The reaction AlCl3(g) → AlCl2* + Cl* (dissociative adsorption; AlCl2 goes to the Al adatom and Cl to the Al rest atom) at an adatom and the nearest rest atom (bare Al and bare Al) on clean AlN(0001)-(2×2) with Al adatoms (1.00 nm² surface cell) was studied in r²SCAN+rVV10 (remark: the saddle may be that of another motion), where its d(Al–Al) at the TS (bond formed) equals 2.78 Å, its TS distance between the Cl and Al atoms that become bonded equals 4.79 Å, its TS bond length of the Al–Cl bond that is cleaved equals 3.90 Å and its lower bound on the imaginary mode frequency at the first-order saddle point equals 20 cm^-1.